Relaxed structures from a DFT study of these cases:
- a 2-atom Pd cluster on hydroxylated monoclinic HfO2(-111), with 2.3 terminal OH and 2.3 bridging OH per nm²
- a single Pd adatom on hydroxylated monoclinic HfO2(-111), with 2.3 terminal OH and 2.3 bridging OH per nm²
- a 3-atom Pd cluster on hydroxylated monoclinic HfO2(-111), with 2.3 terminal OH and 2.3 bridging OH per nm²
- a 4-atom Pd cluster on hydroxylated monoclinic HfO2(-111), with 2.3 terminal OH and 2.3 bridging OH per nm²
- a 5-atom Pd cluster on hydroxylated monoclinic HfO2(-111), with 2.3 terminal OH and 2.3 bridging OH per nm²
- a 6-atom Pd cluster on hydroxylated monoclinic HfO2(-111), with 2.3 terminal OH and 2.3 bridging OH per nm²

They can include metastable forms and reference structures, such as a clean host or a free molecule. Learned potentials proposed many of the starting structures, and made any amorphous part.

A slab (H12Hf36O78Pd3), relaxed in r2SCAN+rVV10 with the first 45 atoms held:
129
Lattice="11.8704 0 0 -4.9449 11.0328 0 0 0 29.8" pbc="T T F"
H 5.752 0.768 2.002
H 0.146 4.445 2.002
H 6.412 8.123 2.002
O 6.536 0.736 2.554
O 0.931 4.414 2.554
O 7.197 8.091 2.554
H 7.313 2.318 2.788
H 1.708 5.995 2.788
H -3.897 9.673 2.788
O 7.826 3.063 3.194
O 2.221 6.74 3.194
O -3.384 10.418 3.194
O 10.59 0.437 3.717
O 4.985 4.115 3.717
O -0.62 7.792 3.717
O 4.18 0.523 3.891
O -1.425 4.201 3.891
O 4.84 7.878 3.891
O 1.743 1.993 4.308
Hf 9.5 2.306 4.263
O 8.008 5.67 4.308
Hf 3.895 5.984 4.263
O 2.403 9.348 4.308
Hf -1.71 9.662 4.263
Hf 6.26 0.164 4.484
O 8.253 0.694 4.527
Hf 3.756 2.563 4.467
Hf 0.655 3.842 4.484
O 2.648 4.372 4.527
Hf -1.849 6.241 4.467
Hf 6.92 7.519 4.484
O -2.957 8.05 4.527
Hf 4.416 9.918 4.467
Hf 0.508 0.409 4.787
Hf 6.773 4.087 4.787
Hf 1.168 7.764 4.787
O 5.818 2.115 5.187
O 0.212 5.793 5.187
O 6.478 9.47 5.187
O -0.556 2.245 5.378
O 5.71 5.923 5.378
O 0.105 9.6 5.378
O 8.502 3.201 5.728
O 2.897 6.879 5.728
O -2.708 10.556 5.728
O 3.696 2.757 6.431
O -1.911 6.444 6.432
O 4.365 10.124 6.436
O 6.612 0.145 6.796
O 1.005 3.825 6.779
O 7.277 7.513 6.796
O 0.205 0.294 6.942
O 6.47 3.974 6.936
O 0.862 7.659 6.944
Hf 5.494 1.975 7.292
Hf -0.112 5.652 7.286
Hf 6.153 9.335 7.298
Hf -0.271 2.275 7.543
Hf 5.996 5.955 7.544
O 4.226 0.413 7.625
O -1.382 4.085 7.614
O 4.888 7.769 7.613
Hf 0.389 9.635 7.592
O 9.624 1.673 7.681
O 4.022 5.362 7.671
Hf 2.904 7.177 7.748
O -1.59 9.039 7.692
Hf 8.511 3.488 7.751
Hf -2.69 10.86 7.754
Hf 8.355 0.11 7.99
Hf 2.754 3.802 7.973
Hf -2.85 7.471 7.991
O 1.758 1.801 8.348
O 8.032 5.463 8.347
O 2.438 9.15 8.352
O 7.231 1.948 8.512
O 1.628 5.636 8.49
O -3.966 9.321 8.536
O 4.563 3.021 8.831
O -1.064 6.665 8.83
O 5.204 10.336 8.856
O -0.29 2.525 9.581
O 5.985 6.216 9.577
O 0.396 9.88 9.625
O 8.799 3.52 9.921
O 3.199 7.194 9.916
O -2.388 10.937 9.938
O 2.427 3.678 10.05
O -3.212 7.307 10.082
O 3.08 11.011 10.089
Hf 1.441 1.693 10.505
Hf 7.746 5.361 10.499
Hf 2.114 9.021 10.51
O 0 5.035 10.729
O 5.567 1.405 10.793
Hf 7.573 1.917 10.809
Hf 4.523 3.27 10.785
Hf 1.986 5.595 10.802
Hf -1.104 6.852 10.785
O 6.289 8.758 10.825
Hf -3.581 9.302 10.78
Hf 5.137 10.56 10.815
O 0.212 0.105 10.977
Hf -1.274 3.459 11.044
O 6.519 3.779 11.005
Hf 5.007 7.159 11.034
O 0.909 7.42 11.028
Hf -0.641 10.842 11.151
O -1.53 8.824 11.257
O 9.653 1.563 11.41
O 4.061 5.264 11.415
O 3.236 1.82 11.582
O -2.342 5.326 11.584
O 3.932 9.004 11.564
O 0.397 2.706 12.111
O 6.667 6.362 12.11
O 1.192 10.039 12.147
H 0.921 3.457 12.506
H 7.165 7.088 12.54
H 1.7 10.828 12.493
O 7.325 1.319 12.741
O 1.712 4.959 12.725
O -3.793 8.683 12.819
H -2.973 8.334 13.191
Pd -3.15 10.709 13.199
H 8.127 1.285 13.269
H 2.507 4.933 13.264
Pd -0.679 10.278 13.638
Pd 3.262 1.685 13.68

A slab (H12Hf36O78Pd3), relaxed in r2SCAN+rVV10 with the first 45 atoms held:
129
Lattice="11.8704 0 0 -4.9449 11.0328 0 0 0 29.8" pbc="T T F"
H 5.752 0.768 2.002
H 0.146 4.445 2.002
H 6.412 8.123 2.002
O 6.536 0.736 2.554
O 0.931 4.414 2.554
O 7.197 8.091 2.554
H 7.313 2.318 2.788
H 1.708 5.995 2.788
H -3.897 9.673 2.788
O 7.826 3.063 3.194
O 2.221 6.74 3.194
O -3.384 10.418 3.194
O 10.59 0.437 3.717
O 4.985 4.115 3.717
O -0.62 7.792 3.717
O 4.18 0.523 3.891
O -1.425 4.201 3.891
O 4.84 7.878 3.891
O 1.743 1.993 4.308
Hf 9.5 2.306 4.263
O 8.008 5.67 4.308
Hf 3.895 5.984 4.263
O 2.403 9.348 4.308
Hf -1.71 9.662 4.263
Hf 6.26 0.164 4.484
O 8.253 0.694 4.527
Hf 3.756 2.563 4.467
Hf 0.655 3.842 4.484
O 2.648 4.372 4.527
Hf -1.849 6.241 4.467
Hf 6.92 7.519 4.484
O -2.957 8.05 4.527
Hf 4.416 9.918 4.467
Hf 0.508 0.409 4.787
Hf 6.773 4.087 4.787
Hf 1.168 7.764 4.787
O 5.818 2.115 5.187
O 0.212 5.793 5.187
O 6.478 9.47 5.187
O -0.556 2.245 5.378
O 5.71 5.923 5.378
O 0.105 9.6 5.378
O 8.502 3.201 5.728
O 2.897 6.879 5.728
O -2.708 10.556 5.728
O 3.696 2.766 6.435
O -1.905 6.439 6.435
O 4.357 10.112 6.435
O 6.612 0.145 6.783
O 1.011 3.833 6.792
O 7.268 7.503 6.797
O 0.204 0.295 6.937
O 6.465 3.979 6.945
O 0.866 7.648 6.943
Hf 5.494 1.978 7.292
Hf -0.115 5.657 7.293
Hf 6.149 9.335 7.297
Hf -0.272 2.277 7.544
Hf 0.392 9.63 7.547
O 4.225 0.408 7.615
O -1.379 4.09 7.623
Hf 5.988 5.959 7.598
O 4.884 7.766 7.635
O 9.625 1.685 7.668
Hf 8.507 3.494 7.747
O 4.012 5.357 7.689
O -1.587 9.032 7.671
Hf -2.695 10.845 7.746
Hf 2.916 7.176 7.757
Hf 8.359 0.12 7.981
Hf 2.755 3.784 7.99
Hf -2.855 7.468 7.983
O 1.769 1.79 8.344
O 8.038 5.475 8.349
O 2.432 9.15 8.355
O 7.232 1.957 8.495
O 1.628 5.634 8.534
O -3.977 9.307 8.512
O 4.538 2.989 8.842
O -1.058 6.675 8.841
O 5.217 10.377 8.837
O -0.28 2.522 9.579
O 5.978 6.185 9.636
O 0.373 9.873 9.578
O 8.8 3.517 9.914
O 3.205 7.206 9.947
O -2.404 10.873 9.911
O 8.025 0.002 10.062
O 2.398 3.635 10.091
O -3.179 7.334 10.081
Hf 1.474 1.67 10.497
Hf 7.714 5.341 10.494
Hf 2.126 9.039 10.515
O 5.601 1.359 10.731
Hf 7.587 1.92 10.815
Hf 4.494 3.159 10.807
O -0.001 5.067 10.765
Hf 1.986 5.625 10.757
Hf -1.126 6.885 10.798
O 6.258 8.761 10.762
Hf -3.625 9.289 10.786
Hf 5.154 10.595 10.801
O 0.252 0.095 11.008
Hf -1.271 3.467 11.028
O 6.502 3.749 11.025
O 0.884 7.441 11.001
Hf -0.602 10.804 11.045
Hf 4.981 7.221 11.17
O 9.663 1.584 11.415
O 4.036 5.132 11.356
O -1.56 8.916 11.41
O 3.914 9.105 11.512
O 3.258 1.63 11.58
O -2.331 5.329 11.563
O 0.411 2.688 12.107
O 6.858 6.419 12.117
O 1.065 10.048 12.105
H 7.444 7.192 12.368
H 1.588 10.785 12.519
H 0.957 3.359 12.556
O 7.302 1.306 12.729
O -3.883 8.687 12.746
O 1.748 5.139 12.819
H 8.075 1.266 13.297
H 1.025 5.554 13.3
Pd 3.573 6.097 13.285
H -3.07 8.667 13.26
Pd 5.627 7.285 13.805
Pd 3.575 7.83 15.044

A slab (H12Hf36O78Pd3, net moment 2 μB), relaxed in r2SCAN+rVV10 with the first 45 atoms held:
129
Lattice="11.8704 0 0 -4.9449 11.0328 0 0 0 29.8" pbc="T T F"
H 5.752 0.768 2.002
H 0.146 4.445 2.002
H 6.412 8.123 2.002
O 6.536 0.736 2.554
O 0.931 4.414 2.554
O 7.197 8.091 2.554
H 7.313 2.318 2.788
H 1.708 5.995 2.788
H -3.897 9.673 2.788
O 7.826 3.063 3.194
O 2.221 6.74 3.194
O -3.384 10.418 3.194
O 10.59 0.437 3.717
O 4.985 4.115 3.717
O -0.62 7.792 3.717
O 4.18 0.523 3.891
O -1.425 4.201 3.891
O 4.84 7.878 3.891
O 1.743 1.993 4.308
Hf 9.5 2.306 4.263
O 8.008 5.67 4.308
Hf 3.895 5.984 4.263
O 2.403 9.348 4.308
Hf -1.71 9.662 4.263
Hf 6.26 0.164 4.484
O 8.253 0.694 4.527
Hf 3.756 2.563 4.467
Hf 0.655 3.842 4.484
O 2.648 4.372 4.527
Hf -1.849 6.241 4.467
Hf 6.92 7.519 4.484
O -2.957 8.05 4.527
Hf 4.416 9.918 4.467
Hf 0.508 0.409 4.787
Hf 6.773 4.087 4.787
Hf 1.168 7.764 4.787
O 5.818 2.115 5.187
O 0.212 5.793 5.187
O 6.478 9.47 5.187
O -0.556 2.245 5.378
O 5.71 5.923 5.378
O 0.105 9.6 5.378
O 8.502 3.201 5.728
O 2.897 6.879 5.728
O -2.708 10.556 5.728
O 3.695 2.754 6.431
O -1.912 6.447 6.436
O 4.369 10.126 6.434
O 6.609 0.151 6.798
O 1.002 3.826 6.781
O 7.281 7.509 6.797
O 0.204 0.293 6.941
O 6.473 3.977 6.936
O 0.859 7.657 6.943
Hf 5.489 1.975 7.298
Hf -0.118 5.657 7.29
Hf 6.158 9.334 7.297
Hf -0.273 2.275 7.539
Hf 5.998 5.955 7.543
O 4.223 0.413 7.63
O -1.382 4.085 7.617
O 4.892 7.768 7.611
Hf 0.386 9.634 7.591
O 9.623 1.672 7.674
Hf 8.513 3.488 7.748
O 4.022 5.365 7.66
Hf 2.906 7.176 7.74
O -1.594 9.033 7.686
Hf -2.69 10.848 7.759
Hf 8.356 0.111 7.983
Hf 2.755 3.808 7.966
Hf -2.851 7.471 8.003
O 1.754 1.795 8.347
O 2.449 9.151 8.329
O 8.036 5.462 8.356
O 7.235 1.953 8.515
O 1.627 5.64 8.488
O -3.972 9.315 8.541
O 4.561 3.038 8.826
O -1.071 6.66 8.847
O 5.209 10.335 8.856
O -0.313 2.513 9.583
O 5.994 6.223 9.579
O 0.382 9.841 9.614
O 8.799 3.504 9.922
O 3.215 7.183 9.903
O 2.418 3.686 10.035
O -2.386 10.908 9.953
O -3.205 7.321 10.105
O 3.087 11.014 10.082
Hf 1.435 1.679 10.477
Hf 7.749 5.35 10.498
Hf 2.118 9.002 10.472
O 5.57 1.405 10.712
O -0.006 5.022 10.75
Hf 7.56 1.913 10.797
Hf 4.51 3.262 10.787
Hf 1.986 5.59 10.791
Hf -1.107 6.849 10.81
O 6.293 8.757 10.846
Hf -3.569 9.312 10.816
Hf 5.145 10.56 10.81
O 0.223 0.102 10.992
O 6.518 3.775 11.003
Hf 5.008 7.154 11.032
O 0.913 7.4 10.993
Hf -1.283 3.447 11.054
Hf -0.601 10.85 11.192
O -1.529 8.813 11.347
O 4.062 5.266 11.416
O 9.611 1.558 11.461
O 3.215 1.81 11.514
O -2.349 5.307 11.582
O 3.935 9.002 11.551
O 0.411 2.707 12.126
O 6.686 6.356 12.117
O 1.206 9.978 12.068
H 0.914 3.509 12.461
H 1.742 10.684 12.49
H 7.241 7.015 12.566
O 1.721 4.929 12.716
O 7.179 1.366 12.79
O -3.746 8.917 12.867
H 2.518 4.895 13.253
H 7.321 9.22 13.299
H 7.943 1.394 13.375
Pd -2.041 10.273 13.358
Pd 2.57 1.75 13.586
Pd 4.93 0.796 13.667

A slab (H12Hf36O78Pd3, net moment 2 μB), relaxed in r2SCAN+rVV10 with the first 45 atoms held:
129
Lattice="11.8704 0 0 -4.9449 11.0328 0 0 0 29.8" pbc="T T F"
H 5.752 0.768 2.002
H 0.146 4.445 2.002
H 6.412 8.123 2.002
O 6.536 0.736 2.554
O 0.931 4.414 2.554
O 7.197 8.091 2.554
H 7.313 2.318 2.788
H 1.708 5.995 2.788
H -3.897 9.673 2.788
O 7.826 3.063 3.194
O 2.221 6.74 3.194
O -3.384 10.418 3.194
O 10.59 0.437 3.717
O 4.985 4.115 3.717
O -0.62 7.792 3.717
O 4.18 0.523 3.891
O -1.425 4.201 3.891
O 4.84 7.878 3.891
O 1.743 1.993 4.308
Hf 9.5 2.306 4.263
O 8.008 5.67 4.308
Hf 3.895 5.984 4.263
O 2.403 9.348 4.308
Hf -1.71 9.662 4.263
Hf 6.26 0.164 4.484
O 8.253 0.694 4.527
Hf 3.756 2.563 4.467
Hf 0.655 3.842 4.484
O 2.648 4.372 4.527
Hf -1.849 6.241 4.467
Hf 6.92 7.519 4.484
O -2.957 8.05 4.527
Hf 4.416 9.918 4.467
Hf 0.508 0.409 4.787
Hf 6.773 4.087 4.787
Hf 1.168 7.764 4.787
O 5.818 2.115 5.187
O 0.212 5.793 5.187
O 6.478 9.47 5.187
O -0.556 2.245 5.378
O 5.71 5.923 5.378
O 0.105 9.6 5.378
O 8.502 3.201 5.728
O 2.897 6.879 5.728
O -2.708 10.556 5.728
O 3.704 2.784 6.429
O -1.91 6.463 6.442
O 4.37 10.127 6.433
O 6.616 0.146 6.782
O 1.006 3.836 6.794
O 7.289 7.51 6.803
O 0.207 0.293 6.948
O 6.469 3.982 6.938
O 0.865 7.66 6.944
Hf 5.492 1.978 7.291
Hf -0.141 5.674 7.329
Hf 6.168 9.326 7.293
Hf -0.265 2.283 7.545
Hf 6 5.968 7.537
Hf 0.39 9.637 7.55
O 4.217 0.419 7.586
O -1.389 4.082 7.593
O 4.885 7.77 7.582
O 9.633 1.666 7.688
Hf 8.514 3.485 7.747
O 4.028 5.366 7.688
Hf 2.91 7.183 7.744
O -1.583 9.042 7.705
Hf -2.698 10.851 7.75
Hf 8.361 0.111 7.977
Hf 2.755 3.804 7.97
Hf -2.818 7.463 8.045
O 1.78 1.806 8.334
O 2.432 9.155 8.349
O 8.02 5.468 8.357
O 7.233 1.946 8.491
O 1.639 5.643 8.51
O -3.975 9.305 8.548
O 4.54 2.997 8.841
O -1.09 6.639 8.889
O 5.194 10.29 8.862
O -0.265 2.554 9.57
O 5.992 6.291 9.582
O 0.409 9.972 9.566
O 8.818 3.501 9.893
O 3.23 7.215 9.91
O -2.388 10.919 9.911
O 8.042 0 10.081
O 2.429 3.679 10.079
O -3.188 7.334 10.169
Hf 1.487 1.699 10.479
Hf 7.719 5.346 10.467
Hf 2.13 9.061 10.493
O -0.003 5.041 10.736
Hf 1.981 5.632 10.748
O 5.611 1.43 10.752
Hf 7.602 1.938 10.793
Hf 4.492 3.231 10.8
Hf -3.585 9.34 10.808
Hf 5.156 10.578 10.809
O 0.222 0.134 10.872
O 6.498 3.787 10.948
O 0.916 7.475 10.905
Hf -1.107 6.879 10.991
O 6.305 8.771 10.975
Hf -0.582 10.876 11.046
Hf -1.246 3.446 11.06
Hf 5.003 7.162 11.062
O -1.494 8.995 11.337
O 9.677 1.555 11.418
O 4.035 5.268 11.418
O 3.274 1.697 11.566
O 9.446 5.193 11.588
O 3.914 9.022 11.566
O 0.444 2.673 12.108
O 6.656 6.295 12.129
O 1.093 10.089 12.096
H 1.61 10.824 12.513
H 0.934 3.386 12.561
O 7.319 1.407 12.736
H 7.259 6.815 12.689
O 1.7 5.207 12.782
O -3.547 9.532 12.853
H 8.113 1.372 13.277
H 2.499 5.192 13.318
Pd -2.109 7.878 13.31
Pd -0.162 6.256 13.445
H -4.304 9.769 13.392
Pd 9.357 5.353 13.759

A slab (H12Hf36O78Pd3), relaxed in r2SCAN+rVV10 with the first 45 atoms held:
129
Lattice="11.8704 0 0 -4.9449 11.0328 0 0 0 29.8" pbc="T T F"
H 5.752 0.768 2.002
H 0.146 4.445 2.002
H 6.412 8.123 2.002
O 6.536 0.736 2.554
O 0.931 4.414 2.554
O 7.197 8.091 2.554
H 7.313 2.318 2.788
H 1.708 5.995 2.788
H -3.897 9.673 2.788
O 7.826 3.063 3.194
O 2.221 6.74 3.194
O -3.384 10.418 3.194
O 10.59 0.437 3.717
O 4.985 4.115 3.717
O -0.62 7.792 3.717
O 4.18 0.523 3.891
O -1.425 4.201 3.891
O 4.84 7.878 3.891
O 1.743 1.993 4.308
Hf 9.5 2.306 4.263
O 8.008 5.67 4.308
Hf 3.895 5.984 4.263
O 2.403 9.348 4.308
Hf -1.71 9.662 4.263
Hf 6.26 0.164 4.484
O 8.253 0.694 4.527
Hf 3.756 2.563 4.467
Hf 0.655 3.842 4.484
O 2.648 4.372 4.527
Hf -1.849 6.241 4.467
Hf 6.92 7.519 4.484
O -2.957 8.05 4.527
Hf 4.416 9.918 4.467
Hf 0.508 0.409 4.787
Hf 6.773 4.087 4.787
Hf 1.168 7.764 4.787
O 5.818 2.115 5.187
O 0.212 5.793 5.187
O 6.478 9.47 5.187
O -0.556 2.245 5.378
O 5.71 5.923 5.378
O 0.105 9.6 5.378
O 8.502 3.201 5.728
O 2.897 6.879 5.728
O -2.708 10.556 5.728
O 3.705 2.766 6.433
O -1.904 6.454 6.43
O 4.355 10.136 6.442
O 6.628 0.153 6.804
O 1.007 3.818 6.781
O 7.271 7.513 6.792
O 0.205 0.302 6.942
O 6.471 3.97 6.947
O 0.866 7.658 6.941
Hf 5.503 1.973 7.294
Hf -0.113 5.654 7.292
Hf 6.129 9.351 7.324
Hf 5.998 5.961 7.544
Hf 0.399 9.642 7.545
O 4.226 0.414 7.595
Hf -0.273 2.277 7.552
O -1.386 4.094 7.603
O 4.877 7.761 7.603
O 9.621 1.688 7.695
Hf 8.512 3.496 7.749
O 4.025 5.345 7.679
Hf 2.907 7.162 7.749
O -1.578 9.043 7.684
Hf -2.693 10.858 7.744
Hf 8.389 0.105 8.042
Hf 2.754 3.787 7.977
Hf -2.849 7.478 7.97
O 8.043 5.484 8.338
O 1.767 1.798 8.354
O 2.427 9.146 8.366
O 7.232 1.951 8.545
O 1.625 5.616 8.489
O -3.964 9.317 8.512
O -1.06 6.684 8.838
O 4.535 2.956 8.857
O 5.193 10.338 8.881
O -0.274 2.571 9.579
O 5.994 6.222 9.57
O 0.387 9.943 9.586
O 8.81 3.561 9.915
O 3.197 7.156 9.892
O -2.381 10.888 9.913
O 2.427 3.667 10.081
O -3.175 7.345 10.079
O 3.072 11.015 10.166
Hf 1.464 1.697 10.505
Hf 7.743 5.378 10.486
Hf 2.134 9.014 10.489
O -0.004 5.094 10.725
O 6.278 8.71 10.736
Hf 7.59 1.985 10.794
Hf 4.479 3.224 10.809
Hf 1.988 5.607 10.797
Hf -1.11 6.902 10.799
Hf -3.612 9.295 10.753
O 5.618 1.412 10.909
O 6.48 3.808 10.907
O 0.267 0.094 10.973
Hf -1.248 3.521 11.047
Hf 5.002 7.128 11.047
O 0.895 7.453 10.971
Hf 5.127 10.497 10.97
Hf -0.601 10.832 11.053
O 9.67 1.645 11.358
O 4.059 5.234 11.418
O -1.562 8.935 11.411
O 3.886 8.893 11.534
O 3.249 1.666 11.574
O -2.334 5.369 11.571
O 0.422 2.733 12.091
O 6.691 6.363 12.109
O 1.063 9.993 12.125
H 0.936 3.463 12.521
H 7.184 7.079 12.56
O 1.686 5.051 12.729
H 1.643 10.521 12.694
O 7.58 1.985 12.848
O -3.877 8.838 12.791
Pd 9.397 0.744 13.288
H 2.454 5.044 13.305
H -3.067 8.817 13.311
Pd 6.453 10.363 13.296
H 6.867 2.191 13.455
Pd 4.669 9.989 14.979

A slab (H12Hf36O78Pd3, net moment 2 μB), relaxed in PBEsol with the first 45 atoms held:
129
Lattice="11.8704 0 0 -4.9449 11.0328 0 0 0 29.8" pbc="T T F"
H 5.752 0.768 2.002
H 0.146 4.445 2.002
H 6.412 8.123 2.002
O 6.536 0.736 2.554
O 0.931 4.414 2.554
O 7.197 8.091 2.554
H 7.313 2.318 2.788
H 1.708 5.995 2.788
H -3.897 9.673 2.788
O 7.826 3.063 3.194
O 2.221 6.74 3.194
O -3.384 10.418 3.194
O 10.59 0.437 3.717
O 4.985 4.115 3.717
O -0.62 7.792 3.717
O 4.18 0.523 3.891
O -1.425 4.201 3.891
O 4.84 7.878 3.891
O 1.743 1.993 4.308
Hf 9.5 2.306 4.263
O 8.008 5.67 4.308
Hf 3.895 5.984 4.263
O 2.403 9.348 4.308
Hf -1.71 9.662 4.263
Hf 6.26 0.164 4.484
O 8.253 0.694 4.527
Hf 3.756 2.563 4.467
Hf 0.655 3.842 4.484
O 2.648 4.372 4.527
Hf -1.849 6.241 4.467
Hf 6.92 7.519 4.484
O -2.957 8.05 4.527
Hf 4.416 9.918 4.467
Hf 0.508 0.409 4.787
Hf 6.773 4.087 4.787
Hf 1.168 7.764 4.787
O 5.818 2.115 5.187
O 0.212 5.793 5.187
O 6.478 9.47 5.187
O -0.556 2.245 5.378
O 5.71 5.923 5.378
O 0.105 9.6 5.378
O 8.502 3.201 5.728
O 2.897 6.879 5.728
O -2.708 10.556 5.728
O 3.695 2.757 6.43
O -1.91 6.452 6.435
O 4.37 10.131 6.433
O 6.609 0.154 6.798
O 1.002 3.829 6.781
O 7.281 7.513 6.798
O 0.208 0.294 6.939
O 6.477 3.978 6.933
O 0.863 7.658 6.941
Hf 5.488 1.972 7.289
Hf -0.119 5.654 7.283
Hf 6.156 9.331 7.29
Hf -0.268 2.279 7.541
Hf 6 5.96 7.541
O 4.221 0.414 7.623
O -1.385 4.085 7.606
O 4.888 7.769 7.598
Hf 0.389 9.638 7.59
O 9.627 1.677 7.685
Hf 8.509 3.489 7.749
O 4.023 5.37 7.668
Hf 2.902 7.179 7.742
O -1.592 9.037 7.691
Hf -2.696 10.85 7.76
Hf 8.357 0.116 7.986
Hf 2.757 3.813 7.968
Hf -2.849 7.478 8.006
O 2.445 9.155 8.333
O 1.747 1.797 8.352
O 8.032 5.465 8.357
O 7.234 1.954 8.514
O 1.625 5.64 8.49
O -3.973 9.315 8.541
O 4.563 3.037 8.817
O -1.07 6.657 8.841
O 5.206 10.331 8.848
O -0.308 2.529 9.586
O 5.995 6.239 9.574
O 0.381 9.848 9.61
O 8.8 3.509 9.924
O 3.212 7.188 9.902
O -2.391 10.914 9.95
O 2.428 3.69 10.032
O -3.2 7.327 10.103
O 3.09 11.021 10.078
Hf 1.429 1.682 10.49
Hf 7.751 5.357 10.496
Hf 2.111 9.009 10.479
O 5.571 1.419 10.723
Hf 7.564 1.922 10.792
Hf 4.514 3.267 10.774
O -0.001 5.031 10.76
Hf 1.992 5.598 10.78
Hf -1.108 6.844 10.802
O 6.29 8.767 10.848
Hf -3.568 9.323 10.813
Hf 5.137 10.559 10.802
O 0.214 0.106 10.985
O 6.518 3.784 11.004
Hf 5.01 7.159 11.031
O 0.912 7.405 11.002
Hf -1.277 3.449 11.063
Hf -0.602 10.851 11.185
O -1.527 8.813 11.346
O 4.06 5.273 11.421
O 9.61 1.564 11.462
O 3.229 1.815 11.512
O 3.935 9.005 11.543
O -2.345 5.31 11.575
O 0.425 2.728 12.13
O 6.693 6.373 12.106
O 1.214 10.018 12.062
H 0.95 3.568 12.449
H 1.736 10.797 12.441
H 7.255 7.071 12.525
O 1.719 4.884 12.695
O 7.176 1.321 12.77
O -3.783 8.841 12.856
H 2.54 4.808 13.21
H 7.96 1.319 13.347
H 7.274 9.17 13.273
Pd -2.126 10.195 13.3
Pd 2.491 1.673 13.51
Pd 4.834 0.665 13.679

A slab (H12Hf36O78Pd3, net moment 2 μB), relaxed in rev-vdW-DF2 with the first 45 atoms held:
129
Lattice="11.8704 0 0 -4.9449 11.0328 0 0 0 29.8" pbc="T T F"
H 5.752 0.768 2.002
H 0.146 4.445 2.002
H 6.412 8.123 2.002
O 6.536 0.736 2.554
O 0.931 4.414 2.554
O 7.197 8.091 2.554
H 7.313 2.318 2.788
H 1.708 5.995 2.788
H -3.897 9.673 2.788
O 7.826 3.063 3.194
O 2.221 6.74 3.194
O -3.384 10.418 3.194
O 10.59 0.437 3.717
O 4.985 4.115 3.717
O -0.62 7.792 3.717
O 4.18 0.523 3.891
O -1.425 4.201 3.891
O 4.84 7.878 3.891
O 1.743 1.993 4.308
Hf 9.5 2.306 4.263
O 8.008 5.67 4.308
Hf 3.895 5.984 4.263
O 2.403 9.348 4.308
Hf -1.71 9.662 4.263
Hf 6.26 0.164 4.484
O 8.253 0.694 4.527
Hf 3.756 2.563 4.467
Hf 0.655 3.842 4.484
O 2.648 4.372 4.527
Hf -1.849 6.241 4.467
Hf 6.92 7.519 4.484
O -2.957 8.05 4.527
Hf 4.416 9.918 4.467
Hf 0.508 0.409 4.787
Hf 6.773 4.087 4.787
Hf 1.168 7.764 4.787
O 5.818 2.115 5.187
O 0.212 5.793 5.187
O 6.478 9.47 5.187
O -0.556 2.245 5.378
O 5.71 5.923 5.378
O 0.105 9.6 5.378
O 8.502 3.201 5.728
O 2.897 6.879 5.728
O -2.708 10.556 5.728
O 3.69 2.754 6.446
O 4.365 10.126 6.449
O -1.917 6.447 6.45
O 6.612 0.151 6.814
O 1.005 3.825 6.797
O 7.285 7.51 6.814
O 0.205 0.29 6.958
O 6.473 3.973 6.952
O 0.859 7.654 6.96
Hf 5.488 1.975 7.313
Hf -0.119 5.656 7.305
Hf 6.157 9.333 7.313
Hf -0.271 2.274 7.566
O -1.386 4.083 7.64
Hf 6 5.955 7.569
O 4.888 7.766 7.631
Hf 0.388 9.634 7.621
O 4.219 0.412 7.654
O 9.622 1.667 7.691
O 4.022 5.358 7.678
O -1.594 9.028 7.704
Hf 8.506 3.481 7.767
Hf 2.9 7.169 7.759
Hf -2.696 10.842 7.779
Hf 8.355 0.105 8.017
Hf 2.754 3.8 8.002
Hf -2.853 7.465 8.036
O 1.751 1.791 8.384
O 8.033 5.458 8.39
O 2.448 9.147 8.361
O 1.623 5.631 8.524
O 7.229 1.946 8.553
O -3.976 9.31 8.58
O 4.565 3.03 8.866
O -1.067 6.655 8.882
O 5.214 10.329 8.894
O -0.322 2.499 9.625
O 5.985 6.215 9.62
O 0.375 9.836 9.656
O 3.218 7.175 9.94
O 8.798 3.496 9.961
O -2.383 10.906 9.999
O 2.419 3.675 10.087
O 3.086 11.006 10.129
O -3.206 7.313 10.152
Hf 1.433 1.672 10.531
Hf 7.748 5.341 10.546
Hf 2.115 8.994 10.518
O 5.567 1.393 10.773
Hf 4.506 3.249 10.841
O -0.007 5.01 10.791
Hf 1.987 5.585 10.849
Hf 7.559 1.905 10.858
Hf -1.11 6.835 10.857
O 6.294 8.747 10.898
Hf -3.566 9.308 10.877
Hf 5.142 10.548 10.862
O 0.222 0.096 11.062
Hf -1.287 3.434 11.116
O 6.515 3.768 11.068
Hf 5.006 7.142 11.095
O 0.909 7.394 11.051
Hf -0.604 10.835 11.269
O -1.528 8.803 11.407
O 9.605 1.548 11.533
O 4.057 5.256 11.488
O 3.21 1.798 11.601
O 3.932 8.991 11.619
O -2.352 5.295 11.65
O 1.207 9.964 12.13
O 0.41 2.706 12.193
O 6.689 6.344 12.184
H 0.915 3.524 12.533
H 7.251 7.01 12.64
H 1.741 10.682 12.564
O 1.697 4.938 12.787
O 7.173 1.35 12.864
O -3.751 8.894 12.94
H 2.494 4.899 13.342
H 7.313 9.215 13.378
H 7.943 1.379 13.458
Pd -2.049 10.249 13.453
Pd 2.539 1.738 13.677
Pd 4.924 0.801 13.773
